Simulation summary

When a single interstitial P atom in a-Ti<sub>38</sub>B<sub>25</sub>N<sub>37</sub> (starting positions at the largest voids, after relaxation, mean over sites) is calculated with RPBE on r²SCAN geometries (remark: the same calculation in r2SCAN missed its lab check; a learned potential made the glass; some hops don't start from their lowest state; single hops understate the barrier to diffusion), the activation energy of the lowest-barrier elementary jump is 1.32 eV and the E<sub>sol</sub>(TS) of the lowest-barrier hop, ref. bulk P is 2.03 eV.
When an extra Zn atom in amorphous Ti38B25N37 (relaxed from the largest voids, mean over sites) is calculated with RPBE on r²SCAN geometries (remark: the same calculation in r2SCAN missed its lab check; a learned potential made the glass; some hops end in hardly any well; single hops understate the barrier to diffusion), the activation energy of the lowest-barrier elementary jump is 0.79 eV and the E<sub>sol</sub>(TS) of the lowest-barrier hop, ref. bulk Zn is 2.22 eV.
When a single interstitial Pt atom in a-Zr<sub>41</sub>Si<sub>11</sub>N<sub>48</sub> (starting positions at the largest voids, after relaxation, mean over sites) is calculated with r2SCAN meta-GGA (remark: this method missed its lab check; a learned potential made the glass; single hops understate the barrier to diffusion), the activation energy of the lowest-barrier elementary jump is 1.05 eV and the E<sub>sol</sub>(TS) of the lowest-barrier hop, ref. bulk Pt is 0.36 eV.
When a single interstitial Nb atom in a-Ni<sub>60</sub>Nb<sub>40</sub> (starting positions at the largest voids, after relaxation, mean over sites) is calculated with PBEsol on r²SCAN geometries (remark: the same calculation in r2SCAN missed its lab check; a learned potential made the glass; single hops understate the barrier to diffusion), the activation energy of the lowest-barrier elementary jump is 1.41 eV.
When an extra Be atom in amorphous Ta75Si25 (relaxed from the largest voids, mean over sites) is calculated with PBEsol on r²SCAN geometries (remark: the same calculation in r2SCAN missed its lab check; a learned potential made the glass; single hops understate the barrier to diffusion), the activation energy of the lowest-barrier elementary jump is 1.12 eV and the E<sub>sol</sub>(TS) of the lowest-barrier hop, ref. bulk Be is 1.25 eV.
When a single interstitial Na atom in a-WSi<sub>2</sub> (starting positions at the largest voids, after relaxation, mean over sites) is calculated with RPBE on r²SCAN geometries (remark: the same calculation in r2SCAN missed its lab check; a learned potential made the glass; some hops end in hardly any well; other atoms move most in some hops; single hops understate the barrier to diffusion), the activation energy of the lowest-barrier elementary jump is 1.78 eV and the E<sub>sol</sub>(TS) of the lowest-barrier hop, ref. bulk Na is 2.79 eV.
We ran RPBE on r²SCAN geometries on an extra Pt atom in amorphous Mo2C (relaxed from the largest voids, mean over sites) (remark: the same calculation in r2SCAN missed its lab check; a learned potential made the glass; other atoms move most in some hops; single hops understate the barrier to diffusion) and found that its activation energy of the lowest-barrier elementary jump is 1.87 eV and its E<sub>sol</sub>(TS) of the lowest-barrier hop, ref. bulk Pt is 2.61 eV.
When a single interstitial Pd atom in a-Ru<sub>80</sub>P<sub>20</sub> (starting positions at the largest voids, after relaxation, mean over sites) is calculated with RPBE on r²SCAN geometries (remark: the same calculation in r2SCAN missed its lab check; a learned potential made the glass; some hops don't start from their lowest state; single hops understate the barrier to diffusion), the activation energy of the lowest-barrier elementary jump is 1.05 eV.
We ran RPBE on r²SCAN geometries on a single interstitial Zn atom in a-Zr<sub>41</sub>Si<sub>11</sub>N<sub>48</sub> (starting positions at the largest voids, after relaxation, mean over sites) (remark: the same calculation in r2SCAN missed its lab check; a learned potential made the glass; the glass settled further at some sites; single hops understate the barrier to diffusion) and found that its activation energy of the lowest-barrier elementary jump is 0.81 eV and its E<sub>sol</sub>(TS) of the lowest-barrier hop, ref. bulk Zn is 1.58 eV.